alpha-Ge, substitutional Pt (Pt_{Ge}), at the measured lattice, charge 0, atom: Ge with 1 Pt at 2.39 Å and 3 Ge at 2.44 to 2.49 Å, 2.4 Å from the defect
functional: r²SCAN ΔSCF
remark: such values missed their lab check; the ground state's spin is unsure; one k-point can split like atoms by about 0.3 eV; less sure, as charge may have moved towards the hole
core-level Ge 2p binding-energy shift (relative to the perfect crystal): -0.17 eV
final-state (screening) part of the Ge 2p shift (relative to the perfect crystal): -0.13 eV

commensurately grown Si0.5Ge0.5 on the (001) surface of silicon, Ge atom (bonded to 3 Si at 2.37 to 2.40 Å and 1 Ge at 2.44 Å; 3.9 Å from the defect's centre; 4.9 Å into the Si0.5Ge0.5 from the interface) at a Ge vacancy (charge 0; 2.1 Å into the Si0.5Ge0.5 from the interface) in a stack
functional: r²SCAN ΔSCF on HSE06 geometries
remark: atoms' shifts narrowly missed their lab check; one small model of the interface
core-level Ge 2p binding-energy shift (relative to the same atom without the defect): -0.11 eV

HfO2/SiO2 on Si0.75Ge0.25(001) strained to Si, Ge atom (bonded to 2 Si at 2.33 to 2.35 Å, 1 Ge at 2.42 Å and 1 Sb at 2.60 Å; bonded to the added Sb; 1.9 Å into the Si0.75Ge0.25 from the Si0.75Ge0.25/SiO2 interface at the channel's lower face) at a Si dangling bond (backed by two Ge and one Si) with Sb in place of the Si (charge 0; 0.2 Å into the Si0.75Ge0.25 from the Si0.75Ge0.25/SiO2 interface at the channel's lower face) in a stack
functional: r²SCAN ΔSCF on HSE06 geometries
remark: atoms' shifts narrowly missed their lab check; one small model of the interface; the alloy is an ordered stand-in
core-level Ge 2p binding-energy shift (relative to the mean line inside the Si0.75Ge0.25 without the defect): -0.10 eV